Ca<sub>10</sub>V<sub>6</sub>O<sub>25</sub> [P-6, #174] was studied in Boltzmann equation in the hybrid HSE06, where its HSE06 BTE fraction of phonon thermal conductivity arising from intermode tunneling at room temperature equals 58.15 %, its lattice thermal conductivity anisotropy κ<sub>max</sub>/κ<sub>min</sub> at room temperature (HSE06) equals 1.2, its lowest principal lattice thermal conductivity κ<sub>lat</sub> at room temperature with the HSE06 hybrid functional equals 1.10 W m⁻¹ K⁻¹, its average frequency-normalised phonon broadening at room temperature at the HSE06 level equals 7.4 % and its average lattice thermal conductivity at room temperature from the Boltzmann transport equation (HSE06) equals 1.17 W m⁻¹ K⁻¹.
Within DFT-r2SCAN, La6Ir2O [P21/c] is found to have an intermediate principal plasma energy normalized to the largest of 0.92, a solar absorptance of a flat surface of 42 %, a daylight transmittance at a film thickness of 200 nm of 0.00 %, a −ε′/ε″ (555 nm) of 0.18, a reflectivity at 555 nm of 48 % and a reflectance difference between polarizations at 555 nm of 10 points.
Ba<sub>2</sub>SrCoV<sub>2</sub>F<sub>14</sub> [C2/c, #15] was studied in r2SCAN+U (remark: without scattering by spins), where its a-axis lattice thermal conductivity κ<sub>lat</sub> at room temperature (r2SCAN+U, phonon BTE) equals 1.08 W m⁻¹ K⁻¹, its r2SCAN+U phonon thermal conductivity in the b direction at room temperature from the Boltzmann transport equation equals 1.12 W m⁻¹ K⁻¹, its κ<sub>ph</sub> ∥ c (300 K, BTE, r2SCAN with Hubbard U) equals 0.90 W m⁻¹ K⁻¹, its lattice thermal conductivity along the most conductive direction at room temperature (BTE, r2SCAN+U) equals 1.12 W m⁻¹ K⁻¹ and its average lattice thermal conductivity of the isotopically pure crystal at room temperature (BTE, r2SCAN+U) equals 1.03 W m⁻¹ K⁻¹.
Ca2OsH6 [Fm-3m] (temperature: 300) was studied in Boltzmann equation in PET-MAD, on a structure that the potential relaxed and DFT didn't, where its orientationally averaged κ<sub>ph</sub> at room temperature from the BTE with MLIP force constants equals 13.94 W m⁻¹ K⁻¹, its lattice thermal conductivity (LTC) along the highest-LTC direction, MLFF-based BTE, 300 K equals 13.94 W m⁻¹ K⁻¹, its phonon thermal conductivity κ<sub>ph</sub> in the direction where it is lowest, from the Boltzmann equation with an ML potential at room temperature equals 13.94 W m⁻¹ K⁻¹, its highest-to-lowest directional ratio of lattice thermal conductivity κ<sub>l</sub> at room temperature obtained by solving the BTE with a machine learning potential (MLP) equals 1.00, its isotopically pure mean κ<sub>L</sub> at room temperature (MLIP, BTE) equals 14.50 W m⁻¹ K⁻¹ and its average phonon linewidth-to-frequency ratio at room temperature from the Boltzmann transport equation with a machine-learned interatomic potential equals 3.12 %.
Within r2SCAN+rVV10 with independent particles and HSE06's gap, yttrium indium oxide (YInO<sub>3</sub>) [P6<sub>3</sub>cm, #185] is found to have a V-number of 29.4, a difference in optical absorption threshold between polarizations of 0.25 eV, an ε<sub>∞</sub> (IPA) of 3.79, a theoretical maximum solar cell efficiency for a film 500 nm thick of 0.0 % and an absorption coefficient at 589 nm of 0.00 per μm.
Y<sub>4</sub>IrTe (101) [Pnma, #62] was studied in DFT-r2SCAN, where its γ<sub>surf</sub> equals 0.84 J m⁻².
Ti4N5 [C2/m] was studied in DFT-r2SCAN, where its net magnetization equals 0.00 μB/atom.
Within DFT-r2SCAN, MoRu<sub>8</sub> [I4/mmm, #139] is found to have a net magnetization of 0.00 μB/atom.